DFT results

reaction Rh(hfac)(CO)2* → Rh(CF3C(O)CC(CF3)O)(CO)2* + H* on Rh(211) precovered with 1.1 hfac per nm², 1.78 nm² cell, hfac: hexafluoroacetylacetonate by RPBE//rev-vdW-DF2 (remark: a lower path, on which other bonds change too, may exist) → energy of the transition state relative to the gas-phase reactant 2.48 eV
dissociation of adsorbed SiHF₃ into adsorbed SiHF₂ and F on Ir(100) by RPBE//rev-vdW-DF2 (remark: the path may rise further; it probably has a faster way to split; only an estimate, as no saddle converged; a reactant or product has no intact minimum; further bonds break past the saddle) → energy of the transition state relative to the gas-phase reactant 0.74 eV
splitting of (CH₃)₂NNH₂* into N(CH₃)₂* and NH₂* on the (110) face of molybdenum with preadsorbed oxygen at 10.7 × 10¹⁴ cm⁻², 1.12 nm² surface supercell by RPBE//rev-vdW-DF2 (remark: the layer has a lower arrangement that the search missed; any barrier to entering the layer is left out) → energy of the transition state relative to the gas-phase reactant 0.26 eV
adsorbed CH₃CH(CH₃)OH → adsorbed CH₃CH(CH₃)O + adsorbed H on Ru(0001) bearing 1.9 adsorbed chd per nm², 1.59 nm² cell, chd: 1,3-cyclohexadiene by RPBE//rev-vdW-DF2 (remark: any barrier to entering the layer is left out) → energy of the transition state relative to the gas-phase reactant 0.97 eV